Calculated properties

Crystal; Space group; Method; Result
SnPO₃F; P2₁/c, #14; r²SCAN+rVV10; "mean Sn on-site force constant 158 N/m; mean P on-site force constant 1025 N/m; mean O on-site force constant 347 N/m; mean F on-site force constant 226 N/m"
MnCrO₄; Cmcm, #63; r²SCAN+U; "mean Mn on-site force constant 140 N/m; mean Cr on-site force constant 932 N/m; mean O on-site force constant 245 N/m"
Ba3Te2Se; P-3m1; r²SCAN+rVV10; "mean Ba on-site force constant 62 N/m; mean Te on-site force constant 58 N/m; mean Se on-site force constant 51 N/m"
YGeF₇; P2₁, #4; r2SCAN; "mean Y on-site force constant 256 N/m; mean Ge on-site force constant 600 N/m; mean F on-site force constant 153 N/m"
Ga2AlTe3; C2/m; r²SCAN+rVV10; "mean Ga on-site force constant 126 N/m; mean Al on-site force constant 140 N/m; mean Te on-site force constant 107 N/m"
Cs₂PtF₆; P-3m1, #164; r2SCAN; "mean Cs on-site force constant 36 N/m; mean Pt on-site force constant 846 N/m; mean F on-site force constant 139 N/m"
LiErW₂O₈; P2/c, #13; r2SCAN; "mean Li on-site force constant 37 N/m; mean Er on-site force constant 222 N/m; mean W on-site force constant 812 N/m; mean O on-site force constant 266 N/m"
AgMgGaF₆; P-31c, #163; r2SCAN; "mean Ag on-site force constant 52 N/m; mean Mg on-site force constant 198 N/m; mean Ga on-site force constant 377 N/m; mean F on-site force constant 130 N/m"
gamma-Ca₂SiO₄; Pnma, #62; r2SCAN; "mean Ca on-site force constant 148 N/m; mean Si on-site force constant 721 N/m; mean O on-site force constant 261 N/m"
NaCuSe; P4/nmm, #129; r2SCAN; "mean Na on-site force constant 38 N/m; mean Cu on-site force constant 31 N/m; mean Se on-site force constant 89 N/m"
BeSiAsP; Cc; r2SCAN; "mean Be on-site force constant 139 N/m; mean Si on-site force constant 244 N/m; mean As on-site force constant 205 N/m; mean P on-site force constant 219 N/m"
VSiO3; C2/c; r²SCAN+U; "mean V on-site force constant 229 N/m; mean Si on-site force constant 716 N/m; mean O on-site force constant 327 N/m"